According to ωB97X-D3(BJ), gaseous Ta(O)Me3⁻ (doublet, anion of: trimethyloxotantalum) has a lowest spin population on any one methyl ligand from Hirshfeld analysis of 0.04 and a highest spin population of a single coordinated methyl group from Hirshfeld analysis of 0.08.
According to ωB97X-D3(BJ), gaseous WO2Me2⁺ (doublet, cation of: dimethyldioxotungsten) has a lowest spin population on any one methyl ligand from Hirshfeld analysis of 0.05 and a highest spin population of a single coordinated methyl group from Hirshfeld analysis of 0.68.
At the ωB97X-D3(BJ) level, gaseous InHMe2⁺ (doublet, cation of: hydridodimethylindium) shows a lowest spin population on any one methyl ligand from Hirshfeld analysis of 0.05 and a highest spin population of a single coordinated methyl group from Hirshfeld analysis of 0.77.
At the ωB97X-D3(BJ) level, gaseous Sn(allyl)Me3⁻ (doublet, anion of: (allyl)trimethyltin) (remark: the ion is at best metastable) shows a lowest spin population on any one methyl ligand from Hirshfeld analysis of 0.01 and a highest spin population of a single coordinated methyl group from Hirshfeld analysis of 0.21.
According to ωB97X-D3(BJ), gaseous GeHMe3⁺ (doublet, cation of: trimethylgermane) has a lowest spin population on any one methyl ligand from Hirshfeld analysis of 0.04 and a highest spin population of a single coordinated methyl group from Hirshfeld analysis of 0.70.